First-principles data

crystal; space group; system; method; remark; result; experimental value
tungstenite (WS2); P63/mmc, hexagonal; chromium dopant on a tungsten site; r2SCAN+rVV10 with HSE06 band edges; -; "unpaired electrons (charge 0) 0.00; unpaired electrons (charge -1) 1"; -
Zr2Co2In; P4/mbm; (100) surface, ending in Zr over Co; r²SCAN; -; work function 3.67 eV; -
chalcopyrite InGaAs2(001); -; half a layer of As termination above InGa, from the bulk band edges; HSE; -; electron affinity 4.42 eV; -
aragonite CaCO3; Pnma; S on O's site, site 4c at 0.1 0.25 0.58; r2SCAN with HSE06 band edges; further charges may be stable; "zero phonon line (electron capture at charge +1) 5.11 eV; relaxation energy (electron capture at charge +1) 1.15 eV; mean phonon energy (electron capture at charge +1) 73 meV; lower bound on the Huang Rhys factor (electron capture at charge +1) 15.7; classical barrier to nonradiative capture (electron capture at charge +1) 3.41 eV; emission peak if radiative (electron capture at charge +1) 3.96 eV"; -
zinc-blende GaAs; F-43m, cubic; pair made of a nitrogen dopant on an arsenic site and a tin dopant on a gallium site; r²SCAN; -; binding energy (positive if they attract) (N_As(0) + Sn_Ga(+1) → N_As–Sn_Ga(+1)) 0.00 eV; -
wurtzite AlN; -; pair made of a lithium dopant on an aluminum site and a titanium dopant on an aluminum site; HSE; another spin is within 0.1 eV; net spin moment (charge +1) 2 μB; -
Cu2AlBS4; I-4, tetragonal; vacancy on the sulfur sublattice, in the growth regime where the defect forms most readily; r2SCAN with HSE06 band edges; -; formation energy with Fermi level at valence band top (charge -4) 14.55 eV; -
C16H10Cl4O6Zn; P-1; F on O's site, site 2i at 0.03 0.97 0.68, in equilibrium with the phases into which the crystal would decompose; r2SCAN+rVV10 with HSE06 band edges; further charges may be stable; formation energy with Fermi level in mid gap 2.20 eV; -
BaSb2Se4; P21/c, monoclinic; interstitial hydrogen; HSE; -; "transition level above valence band (+1/-1) 1.05 eV; transition level below conduction band (+1/-1) 0.59 eV"; -
zinc-blende ZnSe; F-43m, cubic; cobalt dopant on a zinc site; r2SCAN with HSE06 band edges; further charges may be stable; "unpaired electrons (charge 0) 3; unpaired electrons (charge -1) 2"; -
8H-SiC(10-10); -; SiC (out of Si3C3) termination above Si2C2 (out of Si3C3) and Si2C2; r²SCAN; -; surface energy 3.85 J/m2; SiC (phase not stated): mean surface energy = 2.8 J/m² (ceramic)
InGa3N4; Cm, monoclinic; vacancy on the indium sublattice; HSE; further charges may be stable; "transition level above valence band (0/-1) 1.32 eV; transition level below conduction band (0/-1) 0.86 eV; transition level above valence band (-1/-2) 1.73 eV; transition level below conduction band (-1/-2) 0.45 eV"; -